Simulation summary

Ca2SnS4 in Ama2, neutral Sn vacancy, 28-atom cell, from the pure elements
functional: HSE
E_f: 3.48 eV

orthorhombic Zr₃TiFe₄H₄ (zirconium titanium iron hydride) in Fmm2
functional: PBEsol+DMFT
largest long-lived d-shell local moment in the paramagnetic state: 0.850 μB
max. instantaneous d moment: 1.855 μB
QP mass enhancement: 2.327